First-principles data

| compound | system | theory | remark | mean Born effective charge of Rb along a [e] | mean Born effective charge of Rb along b [e] | mean Born effective charge of Rb along c [e] | mean Born effective charge of Ta along a [e] | mean Born effective charge of Ta along b [e] | mean Born effective charge of Ta along c [e] |
|---|---|---|---|---|---|---|---|---|---|
| perovskite RbTaO3 | stress-free, space group Amm2, pseudocubic axes a ≤ b ≤ c | PBEsol on r2SCAN+rVV10 geometries | not checked against measurements; one mode may be slightly unstable | 1.22 | 1.23 | 1.23 | 8.70 | 8.32 | 8.20 |